Calculated properties

According to HSE12s, the (110) surface of full-Heusler Sr2AuBi (11.1 Å film) (remark: doubtful: it includes the strain energy of another functional's geometry) has a surface energy of 0.52 J/m^2.

At the PET-OMat-S (machine-learned potential) level, the (010) surface of TiNbNi [Ima2, #46] (9.1 Å film) shows a surface energy of 2.09 J/m^2.

According to DFT-LDA, the (110) surface of HfZrAg [P4/mmm, #123] (6.8 Å film) (remark: doubtful: it includes the strain energy of another functional's geometry) has a surface energy of 2.20 J/m^2.

At the DFT-LDA level, the (110) surface of GaAl4N5 [I4/m] (13.7 Å film) (remark: doubtful: it includes the strain energy of another functional's geometry) shows a surface energy of 2.44 J/m^2.

At the DFT (r2SCAN) level, the (110) surface of RbAuC2 [P4/mmm, #123] (6.3 Å film) shows a surface energy of 0.16 J/m^2.

According to HSE12+SOC, the (111) surface of L12 NbRh3 (11.1 Å film) (remark: doubtful: it includes the strain energy of another functional's geometry) has a surface energy of 2.73 J/m^2.

At the DFT (PBEsol) level, the (100) surface of Pt4Cu5 [I4/mmm, #139] (3.9 Å film) shows a surface energy of 2.19 J/m^2.

At the EAM (force field) level, the (10-10) surface of Co5Al [P-62m, #189] (7.4 Å film) shows a surface energy of 2.26 J/m^2.

According to DFT (r2SCAN), the (001) surface of LaBiO4 [C2/c, #15] (8.3 Å film) has a surface energy of 1.04 J/m^2.

At the PET-OMat-S (machine-learned potential) level, the (110) surface of Zr2MnCu [P4/mmm, #123] (6.8 Å film) shows a surface energy of 1.70 J/m^2.

According to DFT (r2SCAN), the (11-20) surface of Ba2Ag2AsSb [P-6m2] (7.0 Å film) has a surface energy of 0.77 J/m^2.

At the hybrid DFT (HSE06) level, the (001) surface of Hf2ZnC [Cmcm, #63] (6.7 Å film) (remark: doubtful: it includes the strain energy of another functional's geometry) shows a surface energy of 1.82 J/m^2.